SCAN gives AlGaSe₃ (space group Cm) an effective mass of electrons of 0.17 m_e.